| formula | symmetry | case | theory | E$_{surf}$ [J/m2] |
|---|---|---|---|---|
| tetragonal Si4 Ti5 | P4$_{1}$2$_{1}$2 | (101) surface plane | PBEsol | 2.24 |